short-circuited RhAl(001)/wz-Zn₀.₆₇Mg₀.₃₃O(0001)/RhAl(001) heterostructure with each electrode terminated by its Rh plane, 8 cation planes thick, ordered alloy with zigzag chains of the rarer cation, CsCl-type RhAl strained to fit the film, abrupt single-domain model by PBEsol with a finer k-mesh on r2SCAN+rVV10 geometries (remark: the same calculation in r2SCAN+rVV10 missed its lab check; the electrode is strained by up to 5.8%; a band edge may be pinned at the Fermi level; includes any change in the interface's bonding) → ferroelectric modulation of the electron barrier height (polarisation away from minus towards the electrode) -0.28 eV
As vacancy close to the GaAs(110)/HfO₂ interface, 0.9 Å into the GaAs from interface 1, the upper (110) face of GaAs against HfO2, at a site bonded to 3 Ga + 1 Hf by HISS (remark: one site in one model; a metastable level in HSE06; includes a wider rearrangement of the stack; not converged with the cell's size; the same calculation in HSE06 missed its lab check) → (+1/0) charge transition level above the VBM of GaAs 1.00 eV, (0/-1) charge transition level above the VBM of GaAs 0.78 eV
zinc-blende ZnSe [F-43m], Cr on Zn's site, net spin 4 μB at charge 0 and 5 μB at charge -1 by HISS (remark: such barriers missed their lab check, and real ones can be far lower) → electron capture barrier Eb (classical, CCD, initial charge state q = 0) 0.03 eV, Eb (Marcus), electron capture, q = 0 0.04 eV
clean TiC(100), ordered monolayer of the amine C8H19N (R-NH2 → RNH2*, R = octyl) by rev-vdW-DF2 (remark: not checked against measurements; a small difference, which magnifies errors) → energy change per molecule added on taking the packing density from 3.57 to 4.29 per nm² (negative if energy is released) -1.2 eV, energy change per molecule added on taking the packing density from 4.29 to 5.36 per nm² (negative if energy is released) -1.2 eV
monoclinic HfO2 [P21/c], Sn on Hf's site next to W on Hf's site, charge +1, spin 1/2, about C1 symmetry, nucleus: O with 1 W at 2.01 Å and 2 Hf at 2.17 to 2.24 Å, 2.01 Å from the atom with the most spin by DD-PBE0 on HSE06 geometries → ¹⁷O A_iso 0.46 MHz, ¹⁷O anisotropic hfi parameter (A∥ − a)/2 -6.45 MHz, ¹⁷O nuclear quadrupole coupling e²Qq/h -3.08 MHz, ∫(ρ↑ − ρ↓) dV over the atom's Voronoi cell 0.043 electrons
hydroxylated m-ZrO₂(-111), 4.5 bridging OH groups per nm², ordered monolayer of the silanetriol C6H8O3Si (O-H* + R-Si(OH)3 → O-Si(OH)2R* + H2O, R = phenyl), 2.25 molecules per nm², 1 per cell by BEEF-vdW on rev-vdW-DF2 geometries (remark: this kind of calculation missed its lab check; such changes were mostly too negative; the silanes aren't cross-linked; protons moved, so the layer isn't quite the equation's product; includes a rearrangement of the surface) → WF shift vs. uncoated substrate (flat-band vacuum-level step) -0.58 eV
Co [Fm-3m, #225], Pᵢ, ferromagnetic, most stable site, P next to 6 Co by RPBE → minimum P-Co distance 2.07 Å, distance between the P atom and the closest Co site of the perfect lattice 1.78 Å
amorphous Ga-Zn oxide (Ga:Zn = 2:1), Ga atom (bonded to 4 O at 1.83 to 1.90 Å) (the highest in coupling of 3 such), defect-free, quenched sample 6 by DFT (r2SCAN) (remark: such values missed their lab check; a learned potential made the glass) → C_Q (e²qQ/h) of ⁷¹Ga 13.1 MHz, ηQ 0.86